Calculated properties

- vitreous Hf₂Si₂O₅N₂, reaction Hf-N + HF → Hf-F + H-N of one molecule with one Hf-N bond, minimum over the sampled bonds of this type: rev-vdW-DF2 on r2SCAN+rVV10 geometries (remark: the same calculation in r2SCAN+rVV10 missed its lab check on reaction energies; a learned potential made the glass; the search is unsure in glasses with a metal; the attacked bond doesn't fully break) Δ_rE relative to the infinitely separated molecule and glass, negative if exoergic -1.96 eV
- ligand-dissociation step Ru(CH₃C(O)CHC(CH₂)O)* ⟶ Ru* + CH₃C(O)CHC(CH₂)O* at the Ru(0001) surface: RPBE//rev-vdW-DF2 (remark: this method puts whole depositions too far uphill) reaction energy relative to isolated adsorbed species, without coadsorbate interactions 0.18 eV
- methylated a-SiO₂ representing SiOCH, with surface densities of 2.8 nm⁻² for Si-CH₃ and 1.4 nm⁻² for OH, reaction C8H18O3P* + H2 → OctPO3H2 + H* at a full inhibitor layer of octylphosphonic acid (bound by OctPO3H2 + OH* → PC8H18O3* + H2O; 0.7 per nm²), in-plane cell area 1.45 nm²: r2SCAN+rVV10 (remark: this method missed its lab check on layers' densities and losses; one patch of a glass that a learned potential made; the slab may have a lower form) ΔE, separated reactants → adsorbed products 0.98 eV, reaction energy from the separated reactants to the separated products 1.77 eV, by-product desorption energy 0.79 eV
- native oxide of Co metal (wurtzite CoO(0001) model, 5.7 bridging OH groups per nm²), reaction O-H* + Hf(NMe2)4 → O-Hf(NMe2)3* + HNMe2 (Hf(NMe2)4 = tetrakis(dimethylamido)hafnium) at a full inhibitor layer of acetylacetone (enol) (bound by Hacac + OH* → C5H7O2* + H2O; 2.8 per nm²), in-plane cell area 1.40 nm²: rev-vdW-DF2//r2SCAN+rVV10 (remark: not checked against measurements; this method nearly closes the oxide's gap) ΔE, separated reactants → adsorbed products 0.31 eV, reaction energy from the separated reactants to the separated products 0.54 eV
- pristine Cu(111), reaction PhCOOH → C7H5O2* + H* (by O-H scission; PhCOOH = benzoic acid), in-plane cell area 0.88 nm²: optB88-vdW//r2SCAN+rVV10 (remark: not checked against measurements) energy change from isolated reactants to adsorbed products, surface annealed -0.88 eV
- CH₂C(C)CH(ads) → CHC(C)CH(ads) + H(ads) on the Mo(111) surface: rev-vdW-DF2 (remark: not checked against measurements) reaction energy relative to isolated adsorbed species, without coadsorbate interactions -0.18 eV
- the reaction Ir(CH2CHCH2)2(CH2CHCH)* → Ir(CH2CHCH2)2* + CH2CHCH* on Si-terminated IrSi(011) (axes b < a < c): RPBE//rev-vdW-DF2 (remark: this method puts whole depositions too far uphill) reaction energy relative to isolated adsorbed species, without coadsorbate interactions -0.68 eV
- elementary step Al(CH₃CH(CH₂)CH₃)2Br* → Al(CH₃CH(CH₂)CH₃)2* + Br* over the Al–Sc-terminated (111) surface of Al₃Sc: RPBE//rev-vdW-DF2 (remark: this method puts whole depositions too far uphill) reaction energy relative to isolated adsorbed species, without coadsorbate interactions -0.25 eV
- decomposition of chemisorbed or physisorbed SiHF to surface-bound SiF and H on Co/Si-terminated CoSi(100): RPBE//rev-vdW-DF2 (remark: not checked against measurements) reaction energy relative to isolated adsorbed species, without coadsorbate interactions 0.18 eV
- surface reaction CH₃CH(OH)CH₂NCH₂* → CH₃CH(O)CH₂NCH₂* + H* on the Ni-terminated δ-Ni₂Si(100) surface (axes b < a < c): rev-vdW-DF2 (remark: not checked against measurements) reaction energy relative to isolated adsorbed species, without coadsorbate interactions -0.44 eV
- β-Si3N4(0001) with 6.0 OH and 6.0 NH per nm², reaction N-H* + MoOF4 → N-MoOF3* + HF, 1.50 nm² cell: rev-vdW-DF2//r2SCAN+rVV10 (remark: not checked against measurements; the gaseous product is hardly bound there; the slab has a lower form) ΔE, separated reactants → adsorbed products 1.12 eV
- amorphous HfO₂ with 6.7 OH/nm², reaction O-H* + Hf(NO3)4 → O-Hf(NO3)3* + HNO3, in-plane cell area 1.19 nm²: rev-vdW-DF2//r2SCAN+rVV10 (remark: not checked against measurements; one patch of a glass that a learned potential made) ΔE, separated reactants → adsorbed products -1.31 eV, reaction energy from the separated reactants to the separated products -1.08 eV, by-product desorption energy 0.23 eV
- surface reaction MoCl₅* + Si* → MoCl₄* + SiCl* on the Si-terminated (112) surface of tetragonal MoSi₂: RPBE//rev-vdW-DF2 (remark: this method puts whole depositions too far uphill; the surface itself rearranges) reaction energy relative to isolated adsorbed species, without coadsorbate interactions -0.09 eV
- splitting of adsorbed H₂ into 2 adsorbed hydrogen atoms on the rhodium (111) surface carrying 3.0 CH₂CHCH₂ species per square nanometer, slab cell with a surface area of 1.01 nm²: RPBE//rev-vdW-DF2 (remark: not checked against measurements; an adsorbed state may be short-lived; it may split as it lands) reaction energy relative to isolated adsorbed species, without coadsorbate interactions -0.65 eV
- the reaction Al(C2H5)F2* → AlF2* + C2H5* on Al-terminated Al3Ta(110): RPBE//rev-vdW-DF2 (remark: this method puts whole depositions too far uphill) reaction energy relative to isolated adsorbed species, without coadsorbate interactions 0.68 eV
- the reaction chd* → cyclo[CH2CHCHCHCHCH]* + H* on Ni(111), chd: 1,3-cyclohexadiene: RPBE//rev-vdW-DF2 (remark: not checked against measurements) reaction energy relative to isolated adsorbed species, without coadsorbate interactions -0.35 eV